Calculated properties

Crystal & Case & Method & Remark & Result \\
\hline
a-InGaZnO$_4$ cooled at a rate of 270 × 10¹² K/s & O atom (bonded to 1 In and 2 Ga at 1.80 to 2.24 Å), melt-quench model no. 2, without defects & r2SCAN with semicore states & such values missed their lab check; a learned potential made the glass & ¹⁷O NMR quadrupolar coupling parameter C_Q 5.19 MHz \\
otherwise hydrogen-saturated 2×1 silicon (001) surface & band of the rock of SiH3 bonded to Ge (2 modes per cell) at the reacting site after the step SiH4(g) → SiH3* + H* (at the two atoms of one dimer (bare Si and bare Ge)), 2.4 nm² surface cell & r2SCAN+rVV10 & the product may have lower forms & ω$_{harm}$ (intensity-weighted mean) 509 1/cm; harmonic wavenumber with deuterium substituted for hydrogen 381 1/cm \\
Ru(0001) with one hcp-bound O atom per four top-layer Ru atoms (2×2 periodicity) & F atom (bonded to B; one of 2 alike) of intact adsorbed BF3, surface coverage 0.99 nm⁻² & r2SCAN on r2SCAN+rVV10 geometries & - & initial-state Bader charge of F (no core hole) -0.84 e; Bader charge of F with the core hole (hole charge included) -0.01 e; screening electrons gained by the adsorbate with the core hole (Bader count, which overstates charge transfer) 0.20 \\
amorphous HfO$_2$ surface bearing 6.7 OH groups per nm² & reaction O-HfCl3* + H2O → O-HfCl2(OH)* + HCl (co-reactant's ligand exchange; following O-H* + HfCl4 → O-HfCl3* + HCl; the grafted Hf is bonded to one O and one OH of the surface), 1.19 nm² supercell & ωB97M-V//r2SCAN+rVV10 & not checked against measurements; one patch of a glass that a learned potential made & ΔE$_{ads}$ before reaction (negative if bound) -0.94 eV; reaction energy from separated reactants to separated products 0.40 eV; reaction energy at the most stable site found, from separated reactants to separated products -0.02 eV; reaction energy from separated reactants to adsorbed products, before desorption 0.03 eV; energy required to desorb the gaseous product 0.37 eV \\
α-quartz O$_2$Si & S replacing O (S$_{O}$) & DD-RSH-CAM & - & minimum S–Si interatomic distance in charge state -2 2.05 Å; displacement of S from the lattice site in charge state -2 0.67 Å \\
bare Mo(110) slab & reaction [C6H17N2Si]* + Ru(tmm)(CO)3 → [C6H17N2Si]Ru(tmm)(CO)2* + CO (Ru(tmm)(CO)3 = tricarbonyl(trimethylenemethane)ruthenium) at a full inhibitor layer of bis(dimethylamino)dimethylsilane (bound by SiMe2(NMe2)2 → SiC6H17N2* + ½ H2; 2.0 per nm²), lateral cell area 1.54 nm², under 10 Pa of gas & transition-state theory on r2SCAN+rVV10 & not checked against measurements; an upper limit; from a constrained structure, not a true saddle; the true top may be higher; with estimated vibrations & log10 of the prefactor of the reaction from the adsorbed state in s⁻¹ at 250 °C 10.6; log k (base 10, k in s⁻¹) for the surface reaction from the adsorbed state at 250 °C -5.9 \\
isolated slab with 6 metal-atom layers built from bulk P42/nmc Hf$_{0.5}$Zr$_{0.5}$O$_2$ in the (101) orientation & cations ordered in alternating Hf and Zr planes, 2 H$_2$O added to each face of the 45 Å² surface cell, Miller indices for a 3.6 × 3.6 × 5.2 Å cell & r2SCAN+rVV10 & not checked against measurements; sensitive to the arrangement of H & mean bond distance from O to its 3 nearest-neighbor cations at the surface where the vacuum level is lower 2.14 Å; mean Bader partial charge of O with cation coordination number 3 at the lower-vacuum-level termination -1.32 e; mean bond distance from O to its 4 nearest-neighbor cations at the surface where the vacuum level is lower 2.25 Å; mean Bader partial charge of O with cation coordination number 4 at the lower-vacuum-level termination -1.35 e; average bond distance d$_{avg}$ on the lower-vacuum-level face for OH coordinated by 1 cation 2.00 Å; mean q$_{Bader}$ of OH bound to 1 cation (face with lower E$_{vac}$) -0.65 e \\
SO$_2$(ads) on clean Cu(111) & adsorbed without dissociation, 1.14/nm² & r2SCAN+rVV10 & this method missed its lab check & adsorption energy, negative when adsorption is favourable -1.13 eV \\